crystal & space group & case & method & remark & result \\
\hline
Ca3Si8H & R-3m & (0001) surface & RPBE & on (0001), O next to Ca, H to Ca and Si & RPBE activation energy for H₂O dissociation from the gas phase 0.39 eV; dissociation barrier of adsorbed H₂O (RPBE) 0.73 eV; RPBE transition-state energy for H₂O dissociation 0.39 eV \\
Zr14N15 & P-3m1 & (0001) surface & RPBE & on (0001), O next to Zr, H to N and Zr & RPBE activation energy for H₂O dissociation from the gas phase 0.31 eV; RPBE transition-state energy for H₂O dissociation 0.31 eV \\